1. Ba2CaMgCd2P2As2 (space group Cm): DFT-LDA (remark: doubtful: it includes the strain energy of another functional's geometry) formation energy from the elements -0.9 eV atom⁻¹
2. CaFeOS (space group Cmc21): GGA-PBEsol formation energy from the elements -1.7 eV atom⁻¹
3. In5SbAs4 (space group I4/mmm): GGA-PBEsol formation energy from the elements 0.0 eV atom⁻¹
4. barium hexafluoroplumbate (BaPbF6) (space group R-3): HSE (remark: doubtful: it includes the strain energy of another functional's geometry) formation energy from the elements -2.8 eV atom⁻¹
5. Pd5SnAs2 (space group Immm): optB86b-vdW (remark: doubtful: it includes the strain energy of another functional's geometry) formation energy from the elements -0.4 eV atom⁻¹
6. CrVTiN3 (space group P3m1): GGA-PBEsol (remark: not the ground state) formation energy from the elements -1.2 eV atom⁻¹
7. calcium peroxide (CaO2) (space group I41/amd): DFT-LDA formation energy from the elements -1.5 eV atom⁻¹ [expt.: CaO2 (I4/mmm): formation enthalpy = -659.4 kJ/mol (298 K)]
8. Ti4CrFe3 (space group P4/mmm): r²SCAN (remark: doubtful: it includes the strain energy of another functional's geometry) formation energy from the elements -0.1 eV atom⁻¹
9. BaCu4Se3 (space group Cmcm): SevenNet-0 (machine-learned potential) formation energy from the elements -0.6 eV atom⁻¹
10. SrEu3Mg4 (space group P4/mmm): HSE formation energy from the elements -0.1 eV atom⁻¹
11. MoPt4Ni4 (space group I4/mmm): AM05 (remark: doubtful: it includes the strain energy of another functional's geometry) formation energy from the elements -0.1 eV atom⁻¹
12. AgAu2AsS4 (space group Pmn21): r²SCAN formation energy from the elements 0.0 eV atom⁻¹